Calculated properties

FeCr2SnO6 [R3] / MACE-MPA-0 (machine-learned potential) / Hill shear modulus: 70.31 GPa / Young's modulus (Voigt–Reuss–Hill average): 186.6 GPa / elastic tensor component C11: 287.2 GPa / elastic tensor component C12: 149.8 GPa / elastic tensor component C13: 129.4 GPa / elastic tensor component C33: 236.2 GPa
In3Ni3Rh3Sc2Y [Imm2, orthorhombic] / SevenNet-l3i5 (machine-learned potential) / Hill shear modulus: 32.20 GPa / Young's modulus (Voigt–Reuss–Hill average): 88.77 GPa / highest Gamma-point phonon wavenumber of the calculated cell: 199.9 cm^-1 / Voigt-Reuss-Hill Poisson ratio ν_VRH: 0.379 / longitudinal sound velocity v_l (polycrystalline): 4.462 km/s / polycrystalline shear wave velocity: 1.973 km/s
AuNb2C [R3m, rhombohedral] / PET-OMAD-S (machine-learned potential) / Hill shear modulus: 65.29 GPa / Young's modulus (Voigt–Reuss–Hill average): 175.6 GPa / elastic tensor component C11: 264.0 GPa / elastic tensor component C12: 125.7 GPa / elastic tensor component C13: 156.5 GPa / elastic tensor component C33: 297.9 GPa
ScInAlN3 [P3m1] / PET-MAD-S 1.6 (machine-learned potential) / Hill shear modulus: 134.5 GPa / Young's modulus (Voigt–Reuss–Hill average): 334.4 GPa / elastic tensor component C11: 418.3 GPa / elastic tensor component C12: 139.3 GPa / elastic tensor component C13: 94.99 GPa / elastic tensor component C33: 462.0 GPa
Zr2S [P-3m1, trigonal] / PET-OMAD-S (machine-learned potential) / Hill shear modulus: 51.61 GPa / Young's modulus (Voigt–Reuss–Hill average): 134.8 GPa / elastic tensor component C11: 188.2 GPa / elastic tensor component C12: 59.40 GPa / elastic tensor component C13: 89.15 GPa / elastic tensor component C33: 199.6 GPa
Nb2Ta [Cmmm, orthorhombic] / PET-OMat-S (machine-learned potential) / Hill shear modulus: 14.33 GPa / Young's modulus (Voigt–Reuss–Hill average): 41.83 GPa / Voigt-Reuss-Hill Poisson ratio ν_VRH: 0.460 / longitudinal sound velocity v_l (polycrystalline): 4.167 km/s / polycrystalline shear wave velocity: 1.136 km/s / Debye temperature from elastic constants: 146.4 K
CsYIn2Br3Cl3 [P1] / HISS / Hill shear modulus: 2.18 GPa / Young's modulus (Voigt–Reuss–Hill average): 5.87 GPa / highest Gamma-point phonon wavenumber of the calculated cell: 249.5 cm^-1 / mixing energy relative to CsYIn2Cl6 and CsYIn2Br6 in the R3 structure: -1.466 meV per atom / Voigt-Reuss-Hill Poisson ratio ν_VRH: 0.347 / longitudinal sound velocity v_l (polycrystalline): 1.658 km/s
Sc2Y2CAs2 [I4/mmm, tetragonal] / PET-OMAD-S (machine-learned potential) / Hill shear modulus: 47.48 GPa / Young's modulus (Voigt–Reuss–Hill average): 121.2 GPa / elastic tensor component C11: 199.1 GPa / elastic tensor component C12: 36.97 GPa / elastic tensor component C13: 38.71 GPa / elastic tensor component C33: 184.2 GPa